{"compound": "unfunctionalized RuO2(110)", "system": "ordered monolayer of the amine C18H39N (R-NH2 → RNH2*, R = octadecyl), 3.4 × 10¹⁴ molecules/cm², 2 per cell", "method": "rev-vdW-DF2", "remark": "this kind of calculation missed its lab check; r2SCAN+rVV10's magnetism here may be an artefact; without spin, though the layer may be magnetic", "SAM thickness (uncoated surface's top atom to molecules' top atom, H atoms excluded) [Å]": 14.2}
{"compound": "pristine Ru(0001)", "system": "ordered monolayer of the thiol C6H5F9S (R-SH → RS* + ½ H2, R = 1H,1H,2H,2H-perfluorohexyl), 2.65 × 10¹⁴ molecules/cm², 1 per cell", "method": "rev-vdW-DF2", "remark": "this kind of calculation missed its lab check", "SAM thickness (uncoated surface's top atom to molecules' top atom, H atoms excluded) [Å]": 7.9}
{"compound": "pristine Ag(111)", "system": "ordered monolayer of the phosphonic acid C11H26NO3P (R-PO(OH)2 → RPO3H* + ½ H2, R = 11-aminoundecyl), 3.47 × 10¹⁴ molecules/cm², 1 per cell", "method": "rev-vdW-DF2", "remark": "this kind of calculation missed its lab check", "SAM thickness (uncoated surface's top atom to molecules' top atom, H atoms excluded) [Å]": 12.2}
{"compound": "bare Al(111)", "system": "ordered monolayer of the sulfonic acid C4H10O3S (R-SO3H → RSO3* + ½ H2, R = butyl), 3.63 molecules per nm², 1 per cell", "method": "rev-vdW-DF2", "remark": "this kind of calculation missed its lab check", "SAM thickness (uncoated surface's top atom to molecules' top atom, H atoms excluded) [Å]": 7.0}